Calculated properties

| compound | system | functional | remark | initial-state O 1s binding energy relative to the average for oxygen in the defect-free film [eV] | defect-induced initial-state shift in the O 1s binding energy of the same atom [eV] |
|---|---|---|---|---|---|
| reduced-density amorphous InGaZnO4 (ρ = 4.75 g cm⁻³) | O atom (bonded to 1 In, 1 Ga and 1 Zn; 3.94 Å from the defect) at an O vacancy holding two H (charge +2; as one H on metal and a hydroxyl; the missing O was bonded to 2 In, 1 Ga and 1 Zn; nearest metals Zn at 2.0 Å, Ga at 2.1 Å, In at 2.6 Å, In at 2.7 Å and Ga at 3.3 Å) | r2SCAN meta-GGA | not checked against measurements; a learned potential made the glass; without the cell's charged background, about 0.2 eV higher per unit of positive charge; with the core hole its sign may differ | -0.22 | -0.15 |